MgBeZn4S6 (space group P3m1) | MS0 | m_h* (harmonic average over directions) 0.573 m_e
Cs6OTe2 (space group Fm-3m) | DFT (PBEsol) | electron effective mass 0.30 m_e